Simulation summary

Formula & Theory & Excitation energy of the triplet state [eV] \\
\hline
strained hBN:C [ε = (+1, 0)%, C_B at (0,0), (1,0), (1,1), (2,1) and C_N at (-1,0), (0,-1), (0,0), (1,1)] & ΔSCF with r²SCAN & 0.725 \\